Mg2N2Zr in P-3m1, No. 164
functional: WC
DOS near EF (about ±0.2 eV): 0.247 states/eV per atom

HfP2V3 in I4mm, No. 107, +0.75% (110) biaxial strain
functional: HISS
DOS near EF (about ±0.2 eV): 0.418 states/eV per atom
strain energy Es: 2.517 meV/atom
mean in-plane stress σ∥ (positive = tensile): 3.804 GPa